Calculated properties

crystal, case, method, remark, result
gaseous Sb(iPr)Cl2, -, PBE0-D3(BJ), -, molecular dipole 3.25 D; HOMO level -7.28 eV; computed E_gap (HOMO-LUMO) 5.74 eV; ZPE 251.2 kJ/mol; S° at T = 298 K 408 J/(mol K); strongest IR band position (harmonic) 350 cm⁻¹
clean Si(001)-(2×1), "reaction AsH3(g) → AsH2* + H* (dissociative adsorption; AsH2 goes to the Si atom and H to the Sn atom) at the two atoms of one dimer (bare Si and bare Sn), 2.36 nm² cell", transition-state theory on HSE06-D3(BJ)//r2SCAN+rVV10, r2SCAN+rVV10 missed its lab check on barriers; a lower path may exist, common logarithm of the rate constant in s⁻¹ for the adsorbed reactant to cross the barrier at 800 °C 8.0; common logarithm of the rate constant in s⁻¹ for the adsorbed reactant to cross the barrier at 1000 °C 8.7
"amorphous Si₂N₂O substrate exposing 1.7 NH₂, 3.4 OH and 3.4 NH sites per square nanometer", "tricarbonyl(trimethylenemethane)ruthenium adsorbed, 1.18 nm² cell", transition-state theory on r2SCAN+rVV10, not checked against measurements; one patch of a glass that a learned potential made; the slab has a lower form, Arrhenius activation energy for molecular desorption (250 °C) 0.62 eV; log10 of the prefactor of molecular desorption in s⁻¹ at 250 °C 17.2; log10 of the molecular desorption rate constant in s⁻¹ at 150 °C 9.8; log10 of the molecular desorption rate constant in s⁻¹ at 250 °C 11.2; log10 of the molecular desorption rate constant in s⁻¹ at 350 °C 12.2; log10 of the molecular desorption rate constant in s⁻¹ at 450 °C 12.8
hydroxylated (0001) slab of wurtzite ZnO (bridging OH: 5.6 nm⁻²), "O atom (in C2H5O3Zn; bonded to 2 O) of the adsorbed product of the step O-ZnEt* + O3 → O-Zn(CH2CH2-OOOH)* (earlier: ZnEt2 binds at O-H and loses Et as C2H6), coverage 0.92 per nm²", r2SCAN on r2SCAN+rVV10 geometries, the slab has an unscreened polarization field; the product may have lower forms, Bader atomic charge q(O) in the electronic ground state -0.15 e